DFT results

rVV10 gives CInNNb (P-6m2) (remark: doubtful: it includes the strain energy of another functional's geometry) a formation energy per atom of 0.17 eV per atom. LDA predicts that ordered HfGe0.5Si0.5O4 (I-4) (remark: doubtful: it includes the strain energy of another functional's geometry) has a formation energy per atom of -3.22 eV per atom. r2SCAN predicts that the beryllium mercury zinc selenide BeHgZn3Se5 (C222) (40% unlike-species pairs, C2 ordering) has a formation energy per atom of -0.71 eV per atom. PBEsol predicts that YRh2GeP (I4mm) has a formation energy per atom of -1.06 eV per atom. r2SCAN predicts that O2Sr2Te2Zr (I4/mmm) has a formation energy per atom of -2.55 eV per atom. r2SCAN gives the copper niobium sulfide CuNbS3 (C2/m) a formation energy per atom of -0.69 eV per atom. RPA@r2SCAN predicts that CdP2 (R3m) has a formation energy per atom of 0.10 eV per atom. AM05 gives Co3Ni (P63/mmc) a formation energy per atom of -0.02 eV per atom. LDA predicts that GeMg3O8Sn4 (Pm) (remark: doubtful: it includes the strain energy of another functional's geometry) has a formation energy per atom of -1.86 eV per atom. r2SCAN predicts that wurtz-stannite Cu2HgS4Si has a formation energy per atom of -0.50 eV per atom. HSE06 predicts that Mg2Pt9Ni (P4/mmm) has a formation energy per atom of -0.47 eV per atom. MACE-MPA-0 (machine-learned potential) gives the sodium cadmium lead oxide Na2CdPbO4 (P2/m) a formation energy per atom of -1.39 eV per atom. revTPSS gives the silver technetium fluoride Ag2TcF6 (P-3m1) (remark: doubtful: it includes the strain energy of another functional's geometry) a formation energy per atom of -1.35 eV per atom. LDA predicts that CdSeSnTe (P6_3mc) (remark: doubtful: it includes the strain energy of another functional's geometry) has a formation energy per atom of -0.22 eV per atom. HSE06 gives the magnesium lutetium oxide Mg2Lu2O5 (P6_3/mmc) (remark: doubtful: it includes the strain energy of another functional's geometry) a formation energy per atom of -3.14 eV per atom. PET-MAD-S 1.6 (machine-learned potential) predicts that the Ag-Sn-Au compound Ag12Sn3Au (Fmm2) has a formation energy per atom of 0.01 eV per atom. PBEsol gives Al4In2PSb5 (P3m1) a formation energy per atom of -0.08 eV per atom. PBEsol gives the francium cesium platinum hydride FrCsPtH2 (P4/mmm) a formation energy per atom of -0.27 eV per atom. rVV10 predicts that C16H4Br4N4 (P-1) has a formation energy per atom of 0.08 eV per atom. PET-OMat-S+D3(BJ) (machine-learned potential) gives LiYI4 (C2/m) a formation energy per atom of -1.62 eV per atom. PET-OMat-S (machine-learned potential) predicts that the Co-Au-Sn compound Co3AuSn6 (R-3m) has a formation energy per atom of -0.09 eV per atom. RPA@PBEsol gives the Ta-Nb-Ru-Co compound TaNbRuCo3 (R3m) (remark: doubtful: it includes the strain energy of another functional's geometry) a formation energy per atom of -0.13 eV per atom. PBEsol predicts that the palladium silver antimonide Pd2AgSb (P4/mmm) has a formation energy per atom of -0.25 eV per atom. PBEsol gives ordered Ba0.25Sr0.5Ca0.25MgCd2Co (I4/mmm) a formation energy per atom of 0.02 eV per atom. MS1 predicts that Pb2Zn5S7 (R3m) (remark: doubtful: it includes the strain energy of another functional's geometry) has a formation energy per atom of -0.61 eV per atom. SCAN gives Zr6GaSi (P-6m2) (remark: doubtful: it includes the strain energy of another functional's geometry) a formation energy per atom of -0.37 eV per atom. PET-OMat-S (machine-learned potential) gives ordered LaFeSi0.5Ge1.5 (P1) a formation energy per atom of -0.59 eV per atom. r2SCAN predicts that As3Ga6InSb4 (R3m) has a formation energy per atom of -0.27 eV per atom. rVV10 gives V5CrFe4 (P4/mmm) a formation energy per atom of -0.15 eV per atom. HSE06 gives the potassium magnesium antimonide KMg4Sb3 (R-3m) a formation energy per atom of -0.56 eV per atom. r2SCAN predicts that the Pd-Cu compound Pd2Cu13 (P-1) has a formation energy per atom of -0.04 eV per atom. r2SCAN predicts that Ca2SrUO6 (R-3) has a formation energy per atom of -3.33 eV per atom.